formula	symmetry	system	functional	average nearest-neighbour interatomic distance [angstrom]	slab thickness between the outermost nuclei [angstrom]	minimum nearest-neighbour distance [angstrom]
LiMgAs	P4/nmm	(100) surface, 5.9 Å film	PBEsol	2.535	4.749	2.459